Simulation summary

- splitting of surface-bound SiCl2I2 into surface-bound SiClI2 and one chlorine adatom on the silicon/titanium-terminated (131) face of C54 TiSi2 (a-axis shortest, c-axis longest): RPBE//rev-vdW-DF2 (remark: not checked against measurements; an adsorbate has partly split) reaction energy with each species adsorbed separately -1.49 eV
- CHCHCHCHCCHC(ads) → CCHCHCHCCHC(ads) + H(ads) on the Rh(111) surface: rev-vdW-DF2 (remark: not checked against measurements) reaction energy with each species adsorbed separately -0.17 eV
- reaction Al(CH3)2(Cp)* → Al(CH3)2* + (Cp)* on Al-terminated γ-TiAl(110): RPBE//rev-vdW-DF2 (remark: this method puts whole depositions too far uphill) reaction energy with each species adsorbed separately -0.27 eV
- OH-terminated amorphous SiO2 (4.1 OH nm⁻²), reaction O-H* + Mo(cht)(CO)3 → O-Mo(CO)3(cht·H)* (Mo(cht)(CO)3 = tricarbonyl(cycloheptatriene)molybdenum), 1.45 nm² cell: r2SCAN+rVV10 (remark: not checked against measurements; one patch of a glass that a learned potential made; the slab has a lower form) ΔEr for forming the adsorbed products from the non-interacting reactants -1.12 eV
- OH-terminated amorphous Ta2O5 (4.7 OH nm⁻²), reaction [C4H9O3P]H* + MoCl5 → [C4H9O3P]MoCl4* + HCl at a full inhibitor layer of butylphosphonic acid (bound by BuPO3H2 + OH* → PC4H10O3* + H2O; 4.7 per nm²), less one molecule per cell,, 1.27 nm² cell: optB88-vdW//r2SCAN+rVV10 (remark: not checked against measurements; a chelated product may be lower; one patch of a glass that a learned potential made; the reference layer relaxed to a lower form; the separated products may be too high; the slab has a lower form) overall energy change of reaction from isolated reactants to isolated products -0.39 eV
- bare (110) face of tungsten, reaction Mo(PhEt)2 → C16H19Mo* + H* (by C-H scission; Mo(PhEt)2 = bis(ethylbenzene)molybdenum) at a full inhibitor layer of ethanol (bound by EtOH → C2H5O* + ½ H2; 6.7 per nm²), 1.48 nm² cell: r2SCAN+rVV10 (remark: not checked against measurements) ΔEr for forming the adsorbed products from the non-interacting reactants 0.67 eV
- the reaction cyclo[C(CH(CH3)2)CH(O)CHC(CH3)CHCH]* → cymene* + O* on Ru(0001), cymene: p-cymene: rev-vdW-DF2 (remark: not checked against measurements) reaction energy with each species adsorbed separately -1.44 eV
- a-Si3N4 with an areal density of 4.3 per nm² for NH2 and 4.3 per nm² for NH, reaction N-H* + MoCl5 → N-MoCl4* + HCl, 1.16 nm² cell: r2SCAN+rVV10 (remark: not checked against measurements; its edge-sharing tetrahedra may be unusually reactive; one patch of a glass that a learned potential made; the adsorbed by-product has given its proton to another atom; the slab has a lower form) ΔEr for forming the adsorbed products from the non-interacting reactants -1.06 eV, by-product desorption energy 0.42 eV
- bare Cu(111), reaction [C4H9O3P]H* + RuCp2 → [C4H9O3P]Ru(C5H5)* + CpH (RuCp2 = bis(cyclopentadienyl)ruthenium) at a full inhibitor layer of butylphosphonic acid (bound by BuPO3H2 → PC4H10O3* + ½ H2; 5.4 per nm²), less one molecule per cell,, 1.48 nm² cell: r2SCAN+rVV10 (remark: not checked against measurements; the reference layer relaxed to a lower form) ΔEr for forming the adsorbed products from the non-interacting reactants 1.79 eV, overall energy change of reaction from isolated reactants to isolated products 3.34 eV
- reaction MoBr* → Mo* + Br* on Si-terminated tetragonal MoSi2(112) precovered with 7.3 Si per nm², 1.24 nm² cell: r2SCAN+rVV10//rev-vdW-DF2 (remark: this method puts whole depositions too far uphill; the surface itself rearranges; the layer rearranges into a lower form than its reference; the search may have missed a lower arrangement of the layer) reaction energy with each species adsorbed separately -0.10 eV
- loss of one H atom from adsorbed HCHO to the surface, forming HCO* and H*, on Si-terminated NiSi2(111): rev-vdW-DF2 (remark: not checked against measurements) reaction energy with each species adsorbed separately 0.53 eV
- reaction MoH2(EtCp)* → MoH(EtCp)* + H* on Mo(110): r2SCAN+rVV10//rev-vdW-DF2 (remark: this method puts whole depositions too far uphill) reaction energy with each species adsorbed separately -0.13 eV
- bare (0001) face of cobalt, reaction MoOCl4 → MoOCl3* + Cl*, 0.84 nm² cell: RPBE//r2SCAN+rVV10 (remark: not checked against measurements) reaction energy from the separated reactants to the adsorbed products, with the surface annealed -1.71 eV
- a-SiCN:H with 39 at.% H (modeled as Si36N22C28H54), reaction Si-CH3 + H2 → Si-H + CH4 of one molecule with one Si-CH3 bond, at one 1.85 Å bond picked for a low product, with the attacked Si bonded to 2 N and 2 C, and the leaving C to 3 H and 1 Si at angles of 108°, 110° and 114° to the bond: rev-vdW-DF2 on r2SCAN+rVV10 geometries (remark: the same calculation in r2SCAN+rVV10 missed its lab check on reaction energies; the glass is a bond-switching model) energy change on reaction (starting from the free gas and the empty glass, by-product lost to the gas phase, negative if energetically favoured) -0.63 eV
- methylated silica glass (SiCOH) with equal numbers of methyl groups and Si atoms (simulation cell Si22C22O33H66), reaction Si-CH3 + NH3 → Si-NH2 + CH4 of one molecule with one Si-CH3 bond, mean over 3 typical bonds: r2SCAN on r2SCAN+rVV10 geometries (remark: the same calculation in r2SCAN+rVV10 missed its lab check on reaction energies; the glass is a bond-switching model) energy change on reaction (starting from the free gas and the empty glass, by-product lost to the gas phase, negative if energetically favoured) -0.74 eV
- non-crystalline HfAl2O5, reaction Al-O + HF → Al-F + H-O of one molecule with one Al-O bond, at one 1.8 Å bond picked for a low transition state, with the attacked Al bonded to 4 O, and the leaving O to 3 Al at angles of 120° and 131° to the bond: r2SCAN on r2SCAN+rVV10 geometries (remark: the same calculation in r2SCAN+rVV10 missed its lab check on reaction energies; a learned potential made the glass; other bonds change too; the search is unsure in glasses with a metal; the molecule falls apart with no barrier; includes a lasting rearrangement of the glass) ΔrE relative to the infinitely separated molecule and glass, negative if exoergic -1.29 eV